DFT results

Compound & Symmetry & Theory & Density [g/cm³] & Energy above competing phases [meV/atom] & Cohesive energy [eV/atom] \\
\hline
Ba$_3$Sn$_2$O$_5$S$_2$ & I2$_1$3 & r2SCAN+rVV10 & 4.98 & 259 & 4.96 \\